Calculated properties

With r2SCANh, we obtain for ordered Hg$_{0.3125}$Cd$_{0.6875}$P$_2$ (P1, no. 1) a theoretical bandgap of 1.10 eV.